Computed values

HISS gives a (110) slab of cubic Ti2MoAu (space group Fm-3m) (11.1 Å film) a density of states N(E) averaged over approximately EF ± 0.2 eV of 0.521 states/eV per atom.